Simulation summary

Al3GaGe4O14 (P1, triclinic) by TPSS (remark: doubtful: it includes the strain energy of another functional's geometry) -> energy of mixing from Al2Ge2O7 and Ga2Ge2O7 in the C2/c structure 1.312 meV/atom
AlGa3Ge4O14 (P1, triclinic) by DFT (r2SCAN) -> energy of mixing from Al2Ge2O7 and Ga2Ge2O7 in the C2/c structure 1.344 meV/atom
AlGaGe2O7 (Cc, monoclinic) by DFT (r2SCAN) -> energy of mixing from Al2Ge2O7 and Ga2Ge2O7 in the C2/c structure 1.336 meV/atom